{"compound": "FeIr", "space_group": "#221", "method": "DFT (r2SCAN)", "calculated density [g/cm3]": 15.41, "cohesive energy [eV atom⁻¹]": 6.09, "D(E_F) [per eV per atom]": 0.24}
{"compound": "cubic CaS(100) deposited on monoclinic Al2O3(100)", "method": "r2SCAN+rVV10", "W_sep [J m⁻²]": 0.366, "shortest nearest-neighbour distance across the interface [Å]": 2.94, "interface dipole [eV]": 0.292}
{"compound": "β-Al0.25In0.5Ga1.25O3/β-(In0.125Ga0.875)2O3 interface, pseudomorphic on β-(In0.125Ga0.875)2O3(010)", "method": "a dielectric-dependent hybrid + SOC", "electron barrier from β-Al0.25In0.5Ga1.25O3 into β-(In0.125Ga0.875)2O3 [eV]": 0.0398, "calculated band gap of β-Al0.25In0.5Ga1.25O3 [eV]": 4.57, "calculated band gap of β-(In0.125Ga0.875)2O3 [eV]": 4.75}
{"compound": "tetragonal Pb2ZrTiO6(110) [perovskite (100)] deposited on orthorhombic PdSe2(001)", "method": "r2SCAN+rVV10", "W_sep [J m⁻²]": 0.625, "shortest nearest-neighbour distance across the interface [Å]": 2.84, "interface dipole [eV]": 0.154}